Simulation summary

triclinic nickel tin fluoride NiSnF₄ (P1̄) / r2SCAN+U / elastic modulus c44: 31.8 GPa / elastic modulus c55: 39.3 GPa / elastic modulus c66: 37.8 GPa / elastic modulus c14: -4.5 GPa / elastic modulus c15: 8.8 GPa / elastic modulus c16: -4.6 GPa
Tutton's salt Rb₂Fe(SO₄)₂·6H₂O / r2SCAN+U / elastic modulus c46: 0.0 GPa
trigonal calcium lanthanum selenide Ca₂LaSe₃ (P3̄m1) / r2SCAN+rVV10 / elastic modulus c11: 106 GPa / elastic modulus c12: 30.5 GPa / elastic modulus c13: 43.1 GPa / elastic modulus c33: 96.4 GPa / elastic modulus c44: 50.5 GPa / elastic modulus c14: 17.4 GPa
hexagonal zirconium titanium nickel arsenide Zr₃Ti₃NiAs₂ (P6̄2m) / r2SCAN meta-GGA / elastic modulus c11: 234 GPa / elastic modulus c12: 101 GPa / elastic modulus c13: 99.3 GPa / elastic modulus c33: 199 GPa / elastic modulus c44: 103 GPa
rhombohedral scandium hafnium zirconium nitride Sc₃HfZr₄N₈ (R3̄m) / r2SCAN meta-GGA / elastic modulus c11: 476 GPa / elastic modulus c12: 122 GPa / elastic modulus c13: 139 GPa / elastic modulus c33: 460 GPa / elastic modulus c44: 186 GPa / elastic modulus c14: -16.3 GPa
orthorhombic La-Mg-Au-Al compound LaMgAuAl₂ (Imm2) / r2SCAN meta-GGA / elastic modulus c11: 124 GPa / elastic modulus c12: 40.0 GPa / elastic modulus c13: 61.1 GPa / elastic modulus c22: 138 GPa / elastic modulus c23: 54.6 GPa / elastic modulus c33: 116 GPa
Y12Co6Ga (Im-3) / r2SCAN meta-GGA / elastic modulus c11: 94.4 GPa / elastic modulus c12: 31.2 GPa / elastic modulus c44: 31.0 GPa
monoclinic Pd-Cu-Ag compound PdCuAg₄ (C2/m) / r2SCAN meta-GGA / elastic modulus c11: 180 GPa / elastic modulus c12: 101 GPa / elastic modulus c13: 89.0 GPa / elastic modulus c22: 174 GPa / elastic modulus c23: 86.5 GPa / elastic modulus c33: 192 GPa
orthorhombic BFO₄Pb₃ (Pbcm) / r2SCAN+rVV10 / elastic modulus c44: 15.5 GPa / elastic modulus c55: 12.8 GPa / elastic modulus c66: 14.1 GPa
orthorhombic Cl₃F₃N₃P₃ (Cmc2₁) / r2SCAN+rVV10 / elastic modulus c11: 22.9 GPa / elastic modulus c12: 10.4 GPa / elastic modulus c13: 4.7 GPa / elastic modulus c22: 18.8 GPa / elastic modulus c23: 3.3 GPa / elastic modulus c33: 24.4 GPa
triclinic iron titanium fluoride FeTiF₆ (P1̄) / r2SCAN+U / elastic modulus c44: 39.7 GPa / elastic modulus c55: 37.4 GPa / elastic modulus c66: 24.4 GPa / elastic modulus c14: 21.5 GPa / elastic modulus c15: -6.4 GPa / elastic modulus c16: -4.5 GPa
Cd2P2O7 (P-1) / r2SCAN meta-GGA / elastic modulus c11: 183 GPa / elastic modulus c12: 66.6 GPa / elastic modulus c13: 41.4 GPa / elastic modulus c22: 137 GPa / elastic modulus c23: 39.6 GPa / elastic modulus c33: 116 GPa
monoclinic barium chromium tin oxide Ba₃CrSn₂O₉ (C2/m) / r2SCAN+U / elastic modulus c46: -5.9 GPa
tetragonal gallium phosphide GaP (P4₂/mnm) / r2SCAN meta-GGA / elastic modulus c11: 117 GPa / elastic modulus c12: 63.8 GPa / elastic modulus c13: 46.3 GPa / elastic modulus c33: 175 GPa / elastic modulus c44: 44.7 GPa / elastic modulus c66: 36.2 GPa
monoclinic vanadium molybdenum silicide VMoSi₄ (C2/m) / r2SCAN meta-GGA / elastic modulus c11: 493 GPa / elastic modulus c12: 107 GPa / elastic modulus c13: 59.7 GPa / elastic modulus c22: 316 GPa / elastic modulus c23: 157 GPa / elastic modulus c33: 372 GPa
orthorhombic FeGeLiO₄ (Imma) / r2SCAN+U / elastic modulus c44: 100 GPa / elastic modulus c55: 107 GPa / elastic modulus c66: 55.4 GPa
AgPtTeO6 (C2/c) / r2SCAN meta-GGA / elastic modulus c44: 19.0 GPa / elastic modulus c55: 30.4 GPa / elastic modulus c66: 61.6 GPa / elastic modulus c15: 17.1 GPa / elastic modulus c25: 3.3 GPa / elastic modulus c35: 17.9 GPa
rhombohedral Mg-In-Al compound Mg₁₂In₆Al (R3̄) / r2SCAN meta-GGA / elastic modulus c15: 1.7 GPa
Li3NpS4 (P2/c) / r2SCAN meta-GGA / elastic modulus c11: 67.2 GPa / elastic modulus c12: 24.6 GPa / elastic modulus c13: 25.0 GPa / elastic modulus c22: 70.7 GPa / elastic modulus c23: 24.0 GPa / elastic modulus c33: 84.6 GPa
SrNiIrAl5 (Imm2) / r2SCAN meta-GGA / elastic modulus c44: 36.9 GPa / elastic modulus c55: 51.1 GPa / elastic modulus c66: 73.3 GPa
Ni2Ge (Pnma) / r2SCAN meta-GGA / elastic modulus c11: 206 GPa / elastic modulus c12: 150 GPa / elastic modulus c13: 137 GPa / elastic modulus c22: 303 GPa / elastic modulus c23: 164 GPa / elastic modulus c33: 299 GPa
triclinic lithium tungsten chloride LiWCl₆ (P1) / r2SCAN+U+rVV10 / elastic modulus c45: 0.5 GPa / elastic modulus c46: 1.1 GPa / elastic modulus c56: 1.5 GPa
monoclinic Sr-Pt-Zn compound Sr₃Pt₄Zn₇ (C2/m) / r2SCAN meta-GGA / elastic modulus c11: 100 GPa / elastic modulus c12: 58.6 GPa / elastic modulus c13: 40.2 GPa / elastic modulus c22: 111 GPa / elastic modulus c23: 62.6 GPa / elastic modulus c33: 112 GPa
orthorhombic CaCuSSe₂Y (Cmcm) / r2SCAN meta-GGA / elastic modulus c11: 134 GPa / elastic modulus c12: 35.9 GPa / elastic modulus c13: 28.9 GPa / elastic modulus c22: 97.6 GPa / elastic modulus c23: 38.0 GPa / elastic modulus c33: 105 GPa
orthorhombic barium lanthanum gold telluride BaLaAuTe₃ (Cmcm) / r2SCAN+rVV10 / elastic modulus c44: 4.5 GPa / elastic modulus c55: 20.5 GPa / elastic modulus c66: 28.3 GPa
tetragonal S₃SeTa₁₀ (P4mm) / r2SCAN+rVV10 / elastic modulus c11: 268 GPa / elastic modulus c12: 143 GPa / elastic modulus c13: 44.4 GPa / elastic modulus c33: 110 GPa / elastic modulus c44: 37.9 GPa / elastic modulus c66: 111 GPa
C7H12N2O2 (P-1) / r2SCAN+rVV10 / elastic modulus c11: 31.7 GPa / elastic modulus c12: 9.6 GPa / elastic modulus c13: 17.7 GPa / elastic modulus c22: 29.3 GPa / elastic modulus c23: 10.4 GPa / elastic modulus c33: 29.6 GPa
monoclinic cesium titanium chloride CsTiCl₃ (C2/m) / r2SCAN+U+rVV10 / elastic modulus c44: 5.0 GPa / elastic modulus c55: 4.9 GPa / elastic modulus c66: 10.6 GPa / elastic modulus c15: -0.1 GPa / elastic modulus c25: 0.1 GPa / elastic modulus c35: 0.4 GPa
PrFe4As12 (Im-3) / r2SCAN meta-GGA / elastic modulus c11: 276 GPa / elastic modulus c12: 47.2 GPa / elastic modulus c44: 84.2 GPa
Ni3Pt2 (I4/mmm) / r2SCAN meta-GGA / elastic modulus c11: 371 GPa / elastic modulus c12: 156 GPa / elastic modulus c13: 194 GPa / elastic modulus c33: 261 GPa / elastic modulus c44: 127 GPa / elastic modulus c66: 86.5 GPa
Cd2SnSiAs4 (I-4) / r2SCAN+rVV10 / elastic modulus c11: 92.0 GPa / elastic modulus c12: 49.3 GPa / elastic modulus c13: 52.0 GPa / elastic modulus c33: 83.0 GPa / elastic modulus c44: 40.2 GPa / elastic modulus c66: 37.7 GPa
monoclinic C₆H₈K₂O₈ (P2₁/c) / r2SCAN+rVV10 / elastic modulus c46: -1.3 GPa